DFT results

With HSE06 on r2SCAN geometries, we obtain for an In atom (neighbours O at 2.03, 2.10, 2.13, 2.15 and 2.22 Å; nearest metal Ga at 3.09 Å; 2.47 Å from the defect) at an O vacancy (charge +1; the missing O was bonded to 1 In and 2 Ga; nearest metals Ga at 1.8 Å, Ga at 2.0 Å, In at 2.5 Å, In at 3.2 Å and Ga at 3.7 Å) in InGaZnO4 (amorphous, quench rate = 3 K/ps) (remark: a learned potential made the glass; this form is never the stable one in HSE06) a l = 0 component of the spin population in the atom's PAW augmentation sphere of -0.001 electrons, a n_p↑ − n_p↓ within the atomic PAW sphere of 0.001 electrons and a d-orbital spin population in the atom's PAW sphere of 0.003 electrons.